Sr₃CrSn₂O₉ (C2/m) by r2SCAN+U -> separation of the two highest valence bands in the VBM spin channel 0.02 eV
BiBO₃ (bismuth orthoborate) (R-3c) by r2SCAN shifted to the HSE06 gap + spin-orbit coupling -> long-wavelength index of refraction 2.17, high-frequency dielectric constant ε∞ 4.72, optical constant n at 589 nm 2.27, static electronic birefringence 0.057, 589 nm birefringence 0.061, reciprocal dispersive power 14
TiNi₂Al₃ (P4/mmm) by DFT-r2SCAN -> interband part of Im ε(ω) at a photon energy of 0.5 eV 55, interband part of Im ε(ω) at a photon energy of 0.75 eV 38, interband part of Im ε(ω) at a photon energy of 1 eV 34, interband part of Im ε(ω) at a photon energy of 1.25 eV 26, interband part of Im ε(ω) at a photon energy of 1.5 eV 20, interband part of Im ε(ω) at a photon energy of 2 eV 19
Pd₈SiBi₂ (C2/m) by DFT-r2SCAN -> intraband plasma frequency 4.27 eV, vF,rms 5.73 ×10⁵ m/s, resistivity–mean free path product (ρλ) 16.1 ×10⁻¹⁶ Ω m², ħω_p,min 3.28 eV, maximum plasma frequency 5.20 eV, ρλ product along the best axis 11.3 ×10⁻¹⁶ Ω m²
PuOs₂ (Fd-3m) by DFT-r2SCAN -> enthalpy of formation -0.15 eV/atom
TiPt4Al3 (Pmma) by DFT-r2SCAN -> DOS at EF with SOC 0.43 per eV per atom, cohesion energy calculated with SO coupling 5.49 eV/atom
Sr₂CuAg (P2₁/m) by DFT-r2SCAN -> volume 29.9 A^3/atom
CaLaFeVO₆ (Pc) by r2SCAN+U shifted to the HSE06 gap -> calculated absorption onset relative to the band gap 0.18 eV, E_onset (direct absorption, α = 10/μm) 3.20 eV, direct absorption coefficient at 589 nm 0.00 per μm, theoretical maximum power conversion efficiency of a 0.5 μm thick solar cell from direct absorption 10.3 %
La₂Rh₅As₂ (P4/mmm) by DFT-r2SCAN -> density of states at the Fermi energy 0.30 per eV per atom
C₆H₁₅CdN₉O₃ (Cc) by r2SCAN+rVV10 -> Cd-site Vzz -12.1 ×10²¹ V/m², asymmetry parameter η of the Cd EFG tensor 0.88
RaAm(PO₄)₂ (C2/c) by DFT-r2SCAN -> saturation magnetization 0.36 T
Na2AgHgF8 (P-1) by DFT-r2SCAN -> electron effective mass 14.00 m0
VPdPt₂ (I4/mmm) by DFT-r2SCAN -> mean Bader atomic volume of vanadium 9.3 Å3, mean Bader atomic volume of palladium 14.6 Å3, mean Bader atomic volume of platinum 17.2 Å3
CaAg2US4 (Cm) by DFT-r2SCAN -> calculated bandgap 0.51 eV
PuP2O7 (Pa-3) by r2SCAN+U -> volume 17.2 A^3/atom
Ti₆Pd₅Sn (Immm) by DFT-r2SCAN -> mean net atomic charge of Ti from Bader analysis 1.19 e, mean net atomic charge of Pd from Bader analysis -1.30 e, mean net atomic charge of Sn from Bader analysis -0.65 e
Hf5O2N5 (Cm) by DFT-r2SCAN -> 5d-projected local density of states at the Fermi level per eV per hafnium atom 0.15, 2p-projected local density of states at the Fermi level per eV per oxygen atom 0.019, 2p-projected local density of states at the Fermi level per eV per nitrogen atom 0.034
WMoSe2S2 (P-6m2) by r2SCAN+rVV10 shifted to the HSE06 gap -> RI at 589 nm (polarization ⊥ c) 5.05, n (E ∥ c, λ = 589 nm) 3.22
TaNb₃Mn₄ (P4/mmm) by DFT-r2SCAN -> unscreened Drude plasma energy 4.87 eV, minimum unscreened ħω_p over polarizations 4.56 eV, first (lowest) plasmon energy 10.99 eV, solar absorptivity of the opaque material 41 %, VLT (10 nm film) 9 %, energy width ΔE of the hyperbolic window 0.00 eV
NiSn4 (P4/mmm) by DFT-r2SCAN -> volume-specific absorption cross-section σ_abs/V of a small sphere in H₂O (400–700 nm) 11 μm²/μm³, volume-specific absorption cross-section σ_abs/V of a small sphere in H₂O (700–1350 nm) 3.1 μm²/μm³
Fe₃Rh₁₂Cu (P4/mmm) by DFT-r2SCAN -> 3d-projected local density of states at the Fermi level per eV per iron atom 0.41, 4d-projected local density of states at the Fermi level per eV per rhodium atom 0.92, 3d-projected local density of states at the Fermi level per eV per copper atom 0.35
RhPd2Ag (P4/mmm) by DFT-r2SCAN -> μ_Rh 1.27 μB, μ_Pd 0.37 μB
Gd₂O₂(SO₄) (C2/c) by r2SCAN shifted to the HSE06 gap -> long-wavelength index of refraction 1.83, high-frequency dielectric constant ε∞ 3.36, optical constant n at 589 nm 1.85, static electronic birefringence 0.046, 589 nm birefringence 0.049, reciprocal dispersive power 69
Au₇Al₅ (C2/m) by DFT-r2SCAN -> volume-specific absorption cross-section σ_abs/V of a small sphere in H₂O (400–700 nm) 12 μm²/μm³, volume-specific absorption cross-section σ_abs/V of a small sphere in H₂O (700–1350 nm) 3.3 μm²/μm³